DFT results

Crystal  Symmetry  Theory  Remark  Energy of mixing from KBr and CsBr in the Fm-3m structure [meV/atom]
CsK3Br4  Pm-3m  LAK  doubtful: it includes the strain energy of another functional's geometry  45.31